compound; space group; theory; remark; energy of mixing from Li2Se and Na2Se in the Fm-3m structure [meV/atom]
LiNaSe; #216; PBE+D3; doubtful: it includes the strain energy of another functional's geometry; 68.14
Na7LiSe4; P-43m; PBE+D3; doubtful: it includes the strain energy of another functional's geometry; 21.84